compound & space group & system & method & result \\
\hline
sphalerite SeZn & - & neutral Zn$_\text{i}$ center, supercell size: 32 atoms & PBE & largest shift of a host atom 0.106 Å \\
ZnBi2Se4 & - & sheet & PBE & ionization energy 5.5 eV \\
ordered Hf$_{0.5}$Zr$_{0.5}$Si$_{0.5}$Ge$_{0.5}$O$_{4}$ & I$\bar{4}$m2, tetragonal & - & HSE06@PBE & computed band gap 6.9 eV \\
hexagonal perovskite Cl$_{3}$CsMg (11$\bar{2}$0) surface & - & 7.5 Å slab & PBE & surface energy 0.1 J/m2 \\